Within RPBE at r2SCAN's lattice, an oxygen self-interstitial (O_i) in baddeleyite (ZrO2) (charge state -2, C1 symmetry) is found to have a mean distance from O to 2 Zr neighbours (for the defect's O, 72-site cell, one k-point) of 2.122 Å.